{"compound": "Mo3Al", "space_group": "Pm-3n", "system": "randomly placed interstitial O atoms, 3.1 per 100 lattice sites", "method": "PBEsol", "typical distance from O to the nearest O [Å]": 4.81, "typical distance from O to the nearest Al [Å]": 1.73, "typical distance from O to the nearest Mo [Å]": 1.98, "typical distance from Al to the nearest Al [Å]": 4.21, "typical distance from Al to the nearest Mo [Å]": 2.71, "typical distance from Mo to the nearest Mo [Å]": 2.46}